compound & system & functional & remark & result \\
\hline
a 4-layer stack of WS2 in AbA CaC AbA BaB stacking & sites lettered from the bottom, anions in capitals & rev-vdW-DF2 with spin-orbit coupling & not checked against measurements & mean electrostatic potential at layer 2's atoms minus layer 1's (from the bottom) 67.9 mV; mean electrostatic potential at layer 3's atoms minus layer 2's (from the bottom) -60.4 mV; mean electrostatic potential at layer 4's atoms minus layer 3's (from the bottom) -9.1 mV \\
diamond cubic elemental silicon & Si vacancy ($\mathrm{V_{Si}}$), net spin 1 μB at charge -1 and 0 μB at charge -2 & HISS & the spin is unsure; such values missed their lab check & vertical photoionization energy (electron release from charge -2) 0.51 eV; vertical emission energy if radiative (hole capture at charge -2) 0.90 eV \\
hydroxylated monoclinic HfO$_2$(-111) surface (2.3 terminal OH/nm², 2.3 bridging OH/nm²) & C atom (in C7H9Ru; bonded to 3 H and C) of the adsorbed product of the step O-H* + Ru(EtCp)(dmpd) → O-Ru(EtCp)* + Hdmpd (dmpd = 2,4-dimethylpentadienyl), coverage 0.76 per nm² & HSE06 ΔSCF on r2SCAN+rVV10 geometries & its lab check passed, but had no case like this; the product may have lower forms & core-level C 1s binding energy (from the vacuum level of the adsorbate-free surface, calibrated to one measured line) 289.79 eV \\
clean Ta(110) & ordered monolayer of the thiol C2H6S (R-SH → RS* + ½ H2, R = ethyl), 5.21 molecules per nm², 2 per cell & rev-vdW-DF2 & - & mean number of bonds to the surface 3.5 per molecule; mean bond length from the molecule's S to the surface's Ta 2.53 Å \\
SiH* + * → H* + Si* on Ir(111), with * a surface site & - & RPBE//rev-vdW-DF2 & the saddle is mainly another motion than the bond's breaking & activation barrier from the adsorbed reactant 0.75 eV \\
Ge(100) slab with HCl uptake of 3.1 molecules per square nanometre, built from the bare p(2×2) surface with buckled dimers & 1.28 nm² cell & r2SCAN+rVV10 & this method missed its lab check on level shifts & shift of the vacuum level from the unmodified surface (against the potential deep in the slab) 0.84 eV \\
bare Ru(0001) & reaction [C2H5S]* + HfCl4 → Cl* + [C2H5S]HfCl3 at a full inhibitor layer of diethyl disulfide (bound by Et2S2 → 2 C2H5S*; 2.5 per nm²), 1.57 nm² cell & rev-vdW-DF2//r2SCAN+rVV10 & not checked against measurements & reaction energy (from the separated reactants to the separated products) 1.19 eV \\
layered hexagonal AlN alloyed with In (8.33% of the cation sublattice), flat layers imposed & clamped to the wurtzite phase's (0001) plane at -2% biaxial strain, one quasi-random Al44In4N48 cell & r2SCAN meta-GGA & not checked against measurements & lattice constant a 3.079 Å; lattice constant c 4.706 Å \\
a-InGaZnO (In:Ga:Zn = 1:1:4) & O atom (neighbours Ga at 1.89 Å (which has 4 O), Zn at 1.96 Å (4 O), Zn at 2.04 Å (4 O), Zn at 2.09 Å (5 O); 2.46 Å from the defect) at an O vacancy (charge +2; the missing O was bonded to 1 In and 3 Zn; nearest metals Zn at 2.0 Å, Zn at 2.3 Å, In at 2.4 Å, Zn at 2.6 Å and Zn at 3.3 Å) & r2SCAN ΔSCF & not checked against measurements; a learned potential made the glass; without the cell's charged background, about 0.2 eV higher per unit of positive charge & core-level O 1s binding-energy shift (relative to its element's mean in the defect-free film) 0.50 eV \\
CH$_3$Cl(ads) → CH$_3$(ads) + Cl(ads) on the Mo(110) surface & - & harmonic transition-state theory on r2SCAN+rVV10//rev-vdW-DF2 & the same calculation in rev-vdW-DF2 missed its lab check on barriers & log10 of the forward rate constant in s⁻¹ (200 °C) 12.2; log10 of the forward rate constant in s⁻¹ (300 °C) 12.4; log10 of the forward rate constant in s⁻¹ (400 °C) 12.6; log10 of the backward rate constant in s⁻¹ (300 °C, per site at unit coverages) -11.1; log10 of the reaction probability per collision from the gas (300 °C) 0.0 \\
otherwise H-covered 4H-SiC(000-1) with bilayer steps & reaction Br* + H* → HBr(g) (recombinative desorption) at two neighbouring atoms of a step's edge (Si-Br and Si-H), 2.62 nm² cell & RPBE//r2SCAN+rVV10 & r2SCAN+rVV10 missed its lab check on barriers; a spin crossing wasn't calculated; the saddle may be that of another motion & activation barrier 3.45 eV; reverse barrier (from the adsorbed products) 0.04 eV \\
In-Ga-O in the amorphous phase (In:Ga at. ratio 1:5) & In atom (with a share of the trapped electrons; neighbours O at 2.17, 2.18, 2.24, 2.34 and 2.48 Å; nearest metal In at 2.77 Å; 2.74 Å from the defect) at interstitial H (charge -1; as a hydroxyl; nearest metals Ga at 2.4 Å, Ga at 2.7 Å, In at 2.7 Å, Ga at 2.9 Å and Ga at 3.6 Å) & LAK on r2SCAN geometries & such values missed their lab check, which had only other elements; a learned potential made the glass; metals trap two of the electrons, and in HSE06 such forms are almost never as stable as charge +1; includes a lasting rearrangement of the glass & quadrupole coupling C_Q of ¹¹⁵In -311 MHz; field-gradient asymmetry η 0.44 \\
gaseous OsO3⁻ & doublet, anion of: osmium trioxide & ωB97X-D3(BJ) & - & shortest Os-O distance (center to ligand) 1.714 Å; longest Os-O distance (center to ligand) 1.754 Å; smallest O-Os-O angle 115 degrees; largest O-Os-O angle 130 degrees \\
gaseous GaMe3(NHMe2) & name: (dimethylamine)trimethylgallium & binary-encounter-Bethe (BEB) theory on Hartree-Fock orbitals with an ωB97M-V threshold & not checked against measurements & total electron-impact ionization cross section at 10 eV 0.435 Å²; total electron-impact ionization cross section at 12 eV 1.17 Å²; total electron-impact ionization cross section at 15 eV 2.83 Å²; total electron-impact ionization cross section at 20 eV 7.28 Å²; total electron-impact ionization cross section at 30 eV 13.8 Å²; total electron-impact ionization cross section at 50 eV 19.2 Å² \\
one Hf atom on free-standing monolayer 1H-WS2 with a vacancy of one W and all its six S neighbours & where it lands, in a periodic sheet of 74 atoms & HSE06+rVV10 on r2SCAN+rVV10 geometries & - & highest filled level relative to the vacuum (on the atom's side) -5.75 eV; lowest empty level relative to the vacuum (on the atom's side) -5.29 eV \\
gaseous FeCpMe(CO)⁺ & cation of: carbonyl(cyclopentadienyl)(methyl)iron & ωB97M-V//ωB97X-D3(BJ) & a ground state's spin is unsure & ground-state spin multiplicity 4 \\